Calculated properties

According to PET-OMat-S (machine-learned potential), ordered Ta0.5Nb0.5Co3 (Fm-3m) has a shear modulus (Hill average) of 113.8 GPa, a Young's modulus (Hill average) of 289.4 GPa, an elastic constant C11 of 306.2 GPa, an elastic constant C12 of 164.0 GPa, an elastic constant C44 of 155.8 GPa and a Poisson's ratio (Hill average) of 0.272. At the DFT (r2SCAN) level, YGaO3 (R-3c) shows a formation energy of -2.95 eV per atom.